Simulation summary

| Formula | Space group | System | Theory | Result |
|---|---|---|---|---|
| Yb3Cu4Si4 | C2/m | - | SG4 | density of states within about 0.4 eV of the Fermi level 0.491 states/eV per atom |
| Cd₆ZnS₂Se₅ | #160 | point defect In_Cd (site 1 of 6), 1 out of 24 | r2SCAN meta-GGA | lattice constant a 4.238 Å; lattice constant c 73.17 Å; mean distance from the doped site to its 4 nearest neighbours 2.650 Å; change in volume per atom 0.619 % |
| MgHfIr₂ | #225 | (110) surface, 8.9 Å thick film | MS1 | work function 4.46 eV |
| Co₃Al | #225 | point defect Cu_Co (next to 4 Al and 4 Co), 1 out of 24 | MACE-MPA-0 (machine-learned potential) | substitution energy 0.37 eV |